Computed values

LiClO4 [Pnma] was studied in optB86b-vdW, where its E_f equals -0.66 eV/atom. When LiClO4 (Pnma) is measured, the formation enthalpy is -92 kcal/mol.
Within vdW-DF-cx, K2Mn(SO4)2·2H2O [P-1] is found to have an E_f of -1.53 eV/atom. As measured, K2Mn(SO4)2(H2O)2 (phase not stated) has a formation enthalpy of -743.7 kcal/mol, or -1.697 eV/atom (298 K).